Calculated properties

We ran DFT-LDA on Ni$_2$AuSn (P4/mmm) and found that its formation energy is -0.16 eV/atom.
Measurements on CsI (Pm-3m) find a formation enthalpy of -337 kJ/mol (298 K). When CsCl-type CsI (Pm-3m) is calculated with GGA-PBE, the formation energy is -1.63 eV/atom.
As measured, Mn2Sb (P4/nmm) has a formation enthalpy of -7.8 kcal/mol (298 K). We ran SevenNet-0 (machine-learned potential) on tetragonal Mn$_2$Sb (remark: not the ground state) and found that its formation energy is 0.06 eV/atom.
We ran GGA-PBE on SbGa$_2$P$_2$As (Imm2) and found that its formation energy is -0.03 eV/atom.
We ran GGA-PBEsol on Hg$_6$S$_5$Se (P3m1) (remark: doubtful) and found that its formation energy is -0.17 eV/atom.
When TiNbC$_2$ (Fd-3m) is calculated with GGA-PBEsol, the formation energy is -0.81 eV/atom.
When ordered Ta$_{0.5}$Nb$_{0.5}$W (F-43m) is calculated with RPBE (remark: doubtful: it includes the strain energy of another functional's geometry), the formation energy is -0.03 eV/atom.
When Hf3Si3N8 (R3) is calculated with GGA-PBE (remark: doubtful: it includes the strain energy of another functional's geometry), the formation energy is -1.17 eV/atom.